Simulation summary

## Si dopant on the Al sublattice at the (10-10)-plane 180° domain wall in wurtzite AlN, zigzag IDB* held planar during migration, +4% biaxial strain normal to the polar axis, one defect in charge state +1 per 94 Å² of boundary
r2SCAN on r2SCAN+rVV10 geometries results
remark: not checked against measurements; uncorrected for its images' field, which can attract the wall
barrier for the wall to step through the defect (easier direction): 2.541 eV
barrier for the wall to step through the defect (harder direction): 2.689 eV
highest overall climb for the wall to pass the defect (easier direction): 2.624 eV
highest overall climb for the wall to pass the defect (harder direction): 2.689 eV

## S dopant on the O site at the 180° (010) domain wall in orthorhombic Pca2_1 Hf₀.₅Zr₀.₅O₂, wall: locally Pbca with tetragonal pattern reversed and polar layers in register, cation order: alternating planes along c, charge: 0, defect position: (0.25, 0.75, 0.25) in nonpolar parent cell, site: O (CN 3), wall area per defect: 53 Å², wall motion: O crosses cation plane
PBEsol on r2SCAN+rVV10 geometries results
remark: not checked against measurements
barrier for the wall to step through the defect (easier direction): 0.655 eV
barrier for the wall to step through the defect (harder direction): 0.675 eV
highest overall climb for the wall to pass the defect (easier direction): 0.790 eV
highest overall climb for the wall to pass the defect (harder direction): 0.790 eV
barrier for the same area of wall without the defect: 0.729 eV